Formula	Space group	Case	Theory	Result
ZrTi4Se10	P-3m1	-	DFT-r2SCAN	electronic DOS in a window of about ±0.4 eV centered on the Fermi energy 0.289 states/eV per atom
triclinic C14H14Cl2N2OZn	P-1, No. 2	pressure: 2 GPa	HSE06+D3(BJ)	calculated band-gap energy 2.64 eV
trigonal Pb1 S2 Zn1	P3m1, No. 156	-	DFT-r2SCAN	cell volume per atom 26.2 Å³/atom
NbWGe2Si2	C2/m	-	DFT-r2SCAN	ΔE_f -0.21 eV atom⁻¹